First-principles data

Formula; Space group; System; Theory; Remark; Result
YMg2Cu9 intermetallic; P63/mmc, #194; isolated Al impurity; DFT (r2SCAN); it replaces Cu; "solution enthalpy at the solid solubility limit 0.14 eV; solute-induced volume change 3.6 Å³ per solute atom"
TiW intermetallic; Fd-3m, #227; isolated Pt impurity; DFT (r2SCAN); it replaces W; "solution enthalpy at the solid solubility limit 0.91 eV; solute-induced volume change -3.0 Å³ per solute atom"
LaRhSn2; Cmcm; dilute Al solute; DFT (r2SCAN); it replaces Sn; "solution enthalpy at the solid solubility limit 0.70 eV; solute-induced volume change -7.6 Å³ per solute atom"
Mn2Co2Al7; C2/m; dilute S solute; DFT (r2SCAN); it replaces Al; "solution enthalpy at the solid solubility limit 1.37 eV; solute-induced volume change -1.4 Å³ per solute atom; μ_solute 0.1 μB"
NbCoAs (niobium cobalt arsenide); Pnma, #62; isolated Cu impurity; DFT (r2SCAN); it replaces As; "solution enthalpy at the solid solubility limit 0.51 eV; solute-induced volume change -2.2 Å³ per solute atom"
epsilon-HfH2; -; isolated Al impurity; DFT (r2SCAN); it replaces Hf; "solution enthalpy at the solid solubility limit 3.77 eV; solute-induced volume change -3.9 Å³ per solute atom"
alpha-ZrSi; Pnma, #62; isolated Sn impurity; DFT (r2SCAN); it replaces Si; "solution enthalpy at the solid solubility limit 0.91 eV; solute-induced volume change 10.7 Å³ per solute atom"
La3HfBi5 intermetallic; P63/mcm, #193; isolated Cu impurity; r2SCAN+rVV10; it replaces Hf; "solution enthalpy at the solid solubility limit 1.29 eV; solute-induced volume change -5.2 Å³ per solute atom"